Computed values

tetragonal CoFe2Mn (space group I4/mmm, #139) was studied in DFT-r2SCAN, where its ε_2 at 0.5 eV excluding the intraband (Drude) term equals 17, its ε_2 at 0.75 eV excluding the intraband (Drude) term equals 19, its ε_2 at 1 eV excluding the intraband (Drude) term equals 25, its ε_2 at 1.25 eV excluding the intraband (Drude) term equals 28, its ε_2 at 1.5 eV excluding the intraband (Drude) term equals 34 and its ε_2 at 2 eV excluding the intraband (Drude) term equals 30.

Within r²SCAN+U, BaNi(PO4)2 (space group C2/m) is found to have a 2p orbital population per O atom (occupied states) of 5.0 and an occupied O 2p band center relative to the valence band maximum of -2.89 eV.

Within DFT-r2SCAN, rhombohedral Al2ZnAu4Sr (space group R-3m, #166) is found to have an absorption cross section per unit volume of a small sphere in water from 400 to 700 nm of 18 μm²/μm³ and an absorption cross section per unit volume of a small sphere in water from 700 to 1350 nm of 2.5 μm²/μm³.

Within DFT-r2SCAN, Cu2B2Se3S (space group C2) is found to have an electric field gradient V_zz at Cu of 3.12 ×10²¹ V/m², a Cu-site field-gradient asymmetry parameter of 0.20, a modulus of the copper nuclear quadrupole coupling e²Qq/h of 16.6 MHz, a highest Cu NQR frequency of 8.34 MHz, an electric field gradient V_zz at B of -0.078 ×10²¹ V/m² and a B-site field-gradient asymmetry parameter of 0.97.

rhombohedral Sr6CdHfB6O18 (space group R-3, #148) was studied in DFT-HSE06, where its computed direct band gap equals 6.10 eV, its computed E_g^SOC equals 6.01 eV and its computed lowest direct bandgap including spin-orbit interaction equals 6.10 eV.

Within DFT-r2SCAN, Co3Pt (space group Pm-3m) is found to have a Co spin moment magnitude (with SOC) of 2.12 Bohr magnetons, a Pt spin moment magnitude (with SOC) of 0.36 Bohr magnetons and a spin contribution to the total magnetic moment with SOC of 6.38 μB per formula unit.

orthorhombic InSc6S4 (space group Cmcm, #63) was studied in DFT-r2SCAN, where its mean Sc Bader volume equals 12.6 Å^3, its mean In Bader volume equals 39.2 Å^3 and its mean S Bader volume equals 24.8 Å^3.

rhombohedral Ni3MnZrSc (space group R3m, #160) was studied in DFT-r2SCAN, where its Sc magnetic moment equals -0.28 Bohr magnetons, its Zr magnetic moment equals -0.37 Bohr magnetons, its Mn magnetic moment equals 3.14 Bohr magnetons and its Ni magnetic moment equals 0.36 Bohr magnetons.

pyrochlore Zr2Pu2O7 was studied in DFT-r2SCAN, where its conduction-band density-of-states effective mass equals 6.2 m_0, its effective density of states at the conduction band edge at 300 K equals 3.8e+20 per cm³, its separation between the lowest conduction band and the next one of the same spin equals 0.09 eV, its absolute energy difference between the majority- and minority-spin conduction band edges equals 0.27 eV, its hole mass equals 9.4 m_0 and its hole DOS mass m_dh equals 7.2 m_0.

Within DFT-r2SCAN, monoclinic MgCuLaSe3 (space group P21/m, #11) is found to have a modulus of the copper nuclear quadrupole coupling e²Qq/h of 6.17 MHz, a highest Cu NQR frequency of 3.12 MHz, an electric field gradient V_zz at Mg of -0.52 ×10²¹ V/m², a Mg-site field-gradient asymmetry parameter of 0.32, a modulus of the magnesium nuclear quadrupole coupling e²Qq/h of 2.50 MHz and a highest Mg NQR frequency of 0.736 MHz.

Within DFT-r2SCAN, tetragonal AgCuSr2N (space group P4/mmm, #123) is found to have an unscreened Drude plasma energy of 4.01 eV, a lowest of the three principal unscreened plasma energies of 3.30 eV, a lowest plasmon energy ħω_pl of 8.70 eV, a solar absorptance of an opaque sample of 56 %, a daylight transmission at 10 nm thickness of 42 % and a hyperbolic bandwidth of 0.00 eV.

trigonal TiNpNaO6 (space group P-31c, #163) was studied in DFT-r2SCAN, where its energy separation ΔE to the next valence band equals 0.00 eV.

elpasolite CrNaK2F6 was studied in r²SCAN+U, where its mean K Bader volume equals 18.7 Å^3, its mean Na Bader volume equals 7.3 Å^3, its mean Cr Bader volume equals 7.3 Å^3 and its mean F Bader volume equals 14.6 Å^3.

trigonal Zn2AgK3F9 (space group P-3m1, #164) was studied in DFT-r2SCAN, where its product of resistivity and electron mean free path along the least favourable axis equals 292 ×10⁻¹⁶ Ω m² and its current spin polarisation P equals -100 %.

Within DFT-r2SCAN, monoclinic Pt2CdK2O6 (space group C2/m, #12) is found to have a conduction-band effective mass at 18° from [10−1] of 1.3 m_0, an electron effective mass along b of 1.6 m_0 and a conduction-band effective mass at 10° from [101] of 5.0 m_0.

Within DFT-r2SCAN, orthorhombic Pt7Y3Ge2 (space group Cmmm, #65) is found to have a wavelength of the reflectance dip of 520 nm and a R_min at the reflectivity dip of 47 %.

orthorhombic Mg3Cs2S4 (space group Ibam, #72) was studied in r²SCAN+SOC, where its SOC-induced valence-band spin splitting equals 0.00 meV, its spin-splitting coefficient α_VB equals 0.00 eV Å, its conduction-band spin splitting equals 0.00 meV and its spin-splitting parameter α of the conduction band equals 0.00 eV Å.

rhombohedral PuU3Tl3Te8 (space group R-3m, #166) was studied in r²SCAN+rVV10, where its net spin moment equals 0.87 μB per atom.

hexagonal WMnLa3O6S3 (space group P63/m, #176) was studied in DFT-r2SCAN, where its electric field gradient V_zz at La equals -4.24 ×10²¹ V/m², its La-site field-gradient asymmetry parameter equals 0.45, its modulus of the lanthanum nuclear quadrupole coupling e²Qq/h equals 21.1 MHz, its highest La NQR frequency equals 4.43 MHz, its electric field gradient V_zz at Mn equals 0.84 ×10²¹ V/m² and its Mn-site field-gradient asymmetry parameter equals 0.00.

tetragonal ordered MgIn0.2Ga0.8 (space group P4/mmm, #123) was studied in DFT-r2SCAN, where its ε_2 at 3 eV excluding the intraband (Drude) term equals 15 and its ε_2 at 5 eV excluding the intraband (Drude) term equals 1.5.

monoclinic SrP3 (space group C2/m, #12) was studied in DFT-r2SCAN, where its 3p orbital population per P atom (occupied states) equals 3.8 and its occupied P 3p band center relative to the valence band maximum equals -3.75 eV.

Within DFT-r2SCAN, Mg2In9Bi (space group P4/mmm) is found to have an electric field gradient V_zz at Mg of 0.09 ×10²¹ V/m², a Mg-site field-gradient asymmetry parameter of 0.00, a modulus of the magnesium nuclear quadrupole coupling e²Qq/h of 0.425 MHz, a highest Mg NQR frequency of 0.127 MHz, an electric field gradient V_zz at Bi of 17.6 ×10²¹ V/m² and a Bi-site field-gradient asymmetry parameter of 0.00.

BaAu10In2 (space group Fmmm) was studied in DFT-r2SCAN, where its ε_2 at 0.5 eV excluding the intraband (Drude) term equals 76, its ε_2 at 0.75 eV excluding the intraband (Drude) term equals 68, its ε_2 at 1 eV excluding the intraband (Drude) term equals 61, its ε_2 at 1.25 eV excluding the intraband (Drude) term equals 49, its ε_2 at 1.5 eV excluding the intraband (Drude) term equals 32 and its ε_2 at 2 eV excluding the intraband (Drude) term equals 17.

Within DFT-r2SCAN, tetragonal Ni2Ho5Sb (space group I4/mcm, #140) is found to have an ε_2 at 0.5 eV excluding the intraband (Drude) term of 69, an ε_2 at 0.75 eV excluding the intraband (Drude) term of 49, an ε_2 at 1 eV excluding the intraband (Drude) term of 34, an ε_2 at 1.25 eV excluding the intraband (Drude) term of 27, an ε_2 at 1.5 eV excluding the intraband (Drude) term of 23 and an ε_2 at 2 eV excluding the intraband (Drude) term of 17.

Within r²SCAN+rVV10, tetragonal Bi2Tl6Cs (space group P4/mmm, #123) is found to have a L* of 82, a colour parameter a* of -1, a color parameter b* of -1 and a C* value in CIELAB color space of 2.

Within r²SCAN+rVV10, monoclinic C14H14ClNO4 (space group Cc, #9) is found to have an electric field gradient V_zz at N of -7.48 ×10²¹ V/m², a N-site field-gradient asymmetry parameter of 0.47, a modulus of the nitrogen nuclear quadrupole coupling e²Qq/h of 3.70 MHz, a highest N NQR frequency of 3.21 MHz, an electric field gradient V_zz at Cl of 34.3 ×10²¹ V/m² and a Cl-site field-gradient asymmetry parameter of 0.14.

Within DFT-r2SCAN, monoclinic RuLi4O5 (space group C2/c, #15) is found to have a computed band gap E_g of 1.31 eV.

Within DFT-r2SCAN, trigonal AlZr3CN (space group P-3m1, #164) is found to have an atomic volume of 15.5 A^3/atom.

orthorhombic RhCo2YSi2 (space group Imma, #74) was studied in DFT-r2SCAN, where its elastic stiffness constant C11 equals 348 GPa, its elastic stiffness constant C12 equals 113 GPa, its elastic stiffness constant C13 equals 137 GPa, its elastic stiffness constant C22 equals 341 GPa, its elastic stiffness constant C23 equals 87.3 GPa and its elastic stiffness constant C33 equals 321 GPa.

Within DFT-r2SCAN, orthorhombic Al3V12Ge (space group Pmmm, #47) is found to have a formation energy of -0.23 eV per atom.

monoclinic Au2Y6Se (space group P21/c, #14) was studied in DFT-r2SCAN, where its computed E_g^SOC equals 0.00 eV.

Within DFT-r2SCAN, monoclinic TiHgK2O4 (space group C2, #5) is found to have an energy above the hull (EAH) of 54 meV atom⁻¹, an E_coh per atom of 4.31 eV per atom, a calculated density of 4.73 g/cm3 and an E_form (SOC) of -2.041 eV per atom.